We ran ωB97M-V//ωB97X-D3(BJ) on the reactant complex of the gas-phase protolysis Al(CH3)2Cl + HN(CH3)2 → Al(N(CH3)2)(CH3)Cl + CH4 (singlet) (remark: not checked against measurements) and found that its relative enthalpy ΔH at 298 K (isolated reactants taken as zero) is -134.7 kJ mol⁻¹.

We ran PBE0-D3(BJ)//ωB97X-D3(BJ) on the gas-phase dissociative ionization e⁻ + SnH2(NMe2) → SnH2 + NMe2⁺ (rearranged) + 2 e⁻ (remark: not checked against measurements) and found that its thermodynamic threshold energy at 0 K is 7.48 eV.

When C on O's site next to Ti on Zr's site in monoclinic ZrO2 [P21/c] (charge +4, at a 3-fold site of O, C1 symmetry) is calculated with PBEsol at r2SCAN's lattice (remark: the structure may be metastable in r2SCAN), the average distance between the defect C atom and 2 neighboring O atoms is 1.289 angstrom.

When an In atom (bonded to 5 O at 2.08 to 2.22 Å) in indium zinc oxide (amorphous, 5 In per 1 Zn) (pristine structure from quench run 4) is calculated with r²SCAN (remark: such values missed their lab check, which had only other elements; a learned potential made the glass), the ¹¹⁵In C_Q is 231 MHz and the asymmetry parameter of the nuclear quadrupole interaction is 0.28.

We ran HSE06 on Sr on Al's site in wurtzite AlN [P63mc] (charge +2, spin 3/2, about Cs symmetry, nucleus: Al with 4 N at 1.87 to 1.92 Å, 1.92 Å from the atom with the most spin) (remark: the ground state is unsure; the isotropic part lacks core polarization) and found that its smallest-magnitude principal value of the ²⁷Al hyperfine tensor is -8.23 MHz, its principal ²⁷Al hyperfine coupling of second-largest magnitude is -9.02 MHz and its ²⁷Al principal hyperfine constant A<sub>ii</sub> (largest in magnitude) is -9.23 MHz.

We ran r2SCAN+rVV10//rev-vdW-DF2 on the reaction CH3CH(CH3)OH* → CH3CH(CH2)OH* + H* on Mo(110) precovered with 1.7 C6H6 per nm² (1.75 nm² cell) (remark: the same calculation in rev-vdW-DF2 missed its lab check on clean surfaces' barriers; any barrier to entering the layer is left out) and found that its E<sub>TS</sub> relative to the gas-phase reactant is 0.04 eV.

We ran r2SCAN on HSE06 geometries on the tin–fluorine complex (Sn<sub>Hf</sub>–F<sub>O</sub>) in monoclinic hafnium dioxide [P2<sub>1</sub>/c, #14] (charge 0, spin 1/2, on the O site with 3 Hf at a mean 2.08 Å, about C1 symmetry, nucleus: F with 2 Hf at 2.08 to 2.21 Å and 1 Sn at 2.34 Å, part of the defect, 2.34 Å from the atom with the most spin) (remark: this charge is never the stable one) and found that its N↑ − N↓ in the atom's Voronoi cell is 0.055 electrons.

When the reaction N-H* + SiH3Cl → N-SiH3* + HCl (first ligand exchange) on β-phase Si<sub>3</sub>N<sub>4</sub>(0001) at coverages of 6.0 NH<sub>2</sub> nm⁻² and 6.0 NH nm⁻² (cell area 1.50 nm²) is calculated with transition-state theory on HSE06-D3(BJ)//r2SCAN+rVV10 with a ωB97M-V cluster correction (remark: r2SCAN+rVV10 missed its lab check on barriers; the products lie above the transition state; this method's largest rise lies between other states), the log10 of k in s⁻¹ for the step from an intermediate over the barrier at 100 °C is 5.8, the log10 of k in s⁻¹ for the step from an intermediate over the barrier at 200 °C is 7.2, the log10 of k in s⁻¹ for the step from an intermediate over the barrier at 300 °C is 8.2 and the log10 of k in s⁻¹ for the step from an intermediate over the barrier at 400 °C is 8.8.

When the fluorine–fluorine complex (F<sub>i</sub>–F<sub>O</sub>) in IGZO [P2/m, #10] (ordered-cation model, O site with local environment Ga×2, Zn×2, mean 1.99 Å, N↑ − N↓ equivalent to 1 μB at q = +1 and 0 μB at q = 0) is calculated with DD-r2SCAN (remark: such barriers missed their lab check, and real ones can be far lower), the height of the crossing point above the initial-state minimum in the configuration coordinate diagram, electron capture at q = +1 is 0.22 eV.

We ran LAK on r2SCAN geometries on an O atom (bonded to 1 In and 3 Zn; 3.94 Å from the defect) at an O vacancy (charge +2; the missing O was bonded to 2 In, 1 Ga and 1 Zn; nearest metals In at 2.0 Å, Ga at 2.1 Å, In at 2.6 Å, Zn at 2.8 Å and Zn at 3.2 Å) in amorphous indium gallium zinc oxide with an atomic ratio of In:Ga:Zn = 3:1:2 (remark: such values missed their lab check; a learned potential made the glass; includes a lasting rearrangement of the glass; the sign means little, as η is near 1) and found that its oxygen-17 quadrupolar coupling C_Q is 2.51 MHz.

We ran binary-encounter-Bethe (BEB) theory on G0W0 levels//ωB97X-D3(BJ) on gaseous SiH2(NMe2) (name: (dimethylamido)dihydridosilicon) (remark: not checked against measurements) and found that its ionization rate constant K<sub>iz</sub> for Maxwellian electrons at T<sub>e</sub> = 2 eV is 6.5e-16 m³/s, its ionization rate constant K<sub>iz</sub> for Maxwellian electrons at T<sub>e</sub> = 3 eV is 3.9e-15 m³/s, its ionization rate constant K<sub>iz</sub> for Maxwellian electrons at T<sub>e</sub> = 5 eV is 2.1e-14 m³/s and its ionization rate constant K<sub>iz</sub> for Maxwellian electrons at T<sub>e</sub> = 10 eV is 9.7e-14 m³/s.

When Gd–Ti co-doped polar o-phase Hf<sub>0.5</sub>Zr<sub>0.5</sub>O<sub>2</sub> (Pca2_1) with Gd on 6.25% and Ti on 3.12% of cation sites, compensated by vacancies on 1.56% of O sites (stress-free, Zr<sub>15</sub>Hf<sub>14</sub>Gd<sub>2</sub>TiO<sub>63</sub> SQS supercell, one configuration) is calculated with LDA (remark: not checked against measurements; uncertain, as one strain is very soft), the bulk modulus (Voigt–Reuss–Hill average) is 226 GPa and the Hill-averaged shear modulus is 102 GPa.

We ran HISS on the hydrogen–vacancy complex (H<sub>i</sub>–Vac<sub>Ga</sub>) in zinc-blende gallium(III) arsenide (spin magnetic moments of 2 and 1 μB in charge states 0 and -1, respectively) (remark: the spin is unsure; the carrier changes its orbital on the way; such barriers missed their lab check, and real ones can be far lower) and found that its non-radiative electron-capture barrier by Marcus theory, starting from charge state 0 is 1.00 eV and its ΔE<sub>b</sub> for h⁺ capture (Marcus), initial charge state -1 is 0.00 eV.

When interstitial Cd in TaB2 [P6/mmm] is calculated with optB86b-vdW on r2SCAN geometries (remark: not checked against measurements; it pushes an atom of B off its site), the solution energy of Cd relative to bulk Cd is 11.07 eV.

We ran ωB97X-D3(BJ) on the gas-phase protolysis WH2Cp2 + CH3CH2OH → WH2(CH3CH2O)Cp + CpH and found that its newly formed W–O bond distance in product 1 is 1.83 angstrom, its W–O Mayer bond order in the first product (new bond) is 1.17, its Hirshfeld charge q(W) in the first product is 0.31 e, its interatomic distance R(H-C) of the newly created bond in the second product is 1.11 angstrom and its H-C Mayer BO (bond formed, product 2) is 0.92.

When a Ga vacancy near the interface of Si<sub>3</sub>N<sub>4</sub> on the polar faces of Al<sub>0.25</sub>Ga<sub>0.75</sub>N (Al<sub>0.25</sub>Ga<sub>0.75</sub>N side of interface 1 (metal face (0001), against Si<sub>3</sub>N<sub>4</sub>), 0.7 Å deep, coordinated by 4 N) is calculated with r²SCAN (remark: one site in one model; includes a wider rearrangement of the stack; the same calculation in HSE06 missed its lab check), the effective U for charge state +1 is 1.65 eV and the effective U for charge state 0 is -0.43 eV.